Calculated properties

We ran r2SCAN on NiIrAu (P4/nmm, No. 129) and found that its EFG Vzz (Ir) is 0.90 ×10²¹ V/m² and its Ir quadrupolar asymmetry parameter ηQ is 0.00.
When PbTe (100) grown on PtS (101) is calculated with r2SCAN+rVV10 with HSE06 band edges (remark: this method missed its lab check), the conduction band offset (PbTe relative to PtS) is -0.84 eV.
We ran r2SCAN+rVV10 on CsGdHgSe3 (Cmcm) and found that its EFG Vzz (Hg) is -19.0 ×10²¹ V/m², its Hg quadrupolar asymmetry parameter ηQ is 0.27, its size of the Hg NMR quadrupolar coupling CQ is 178 MHz and its maximum mercury nuclear quadrupole resonance (NQR) frequency is 89.9 MHz.
When La6SnO12 (P-1) is calculated with r2SCAN, the magnetic moment is 0.11 μ_B/atom.